Calculated properties

## S penetration into Rh(111), sulfur at 1.8 atoms per nm², moving from its lowest energy minimum at depths up to 2.15 Å to its lowest at depths of 2.15 to 4.3 Å
rev-vdW-DF2 results
remark: not checked against measurements; a host atom moved far off its site; rough, as the saddle is mainly a motion of other atoms; the saddle leads to a state with a displaced host atom
ZPE(TS) − ZPE(IS): -0.02 eV
prefactor of the rate constant at 300 °C: 6e+12 s⁻¹

## outward hopping of atomic H at the Ru(0001) facet, 6 H* per cell, areal density 10.5 nm⁻², weakest-binding H emerging from its minimum-energy site ≤ 2.15 Å deep to its minimum-energy surface site, other H* staying adsorbed
rev-vdW-DF2 results
remark: not checked against measurements; rough, as the saddle is mainly a motion of other atoms; the saddle leads to a state with another adatom moved
ZPE(TS) − ZPE(IS): -0.04 eV
prefactor of the rate constant at 300 °C: 9.9e+12 s⁻¹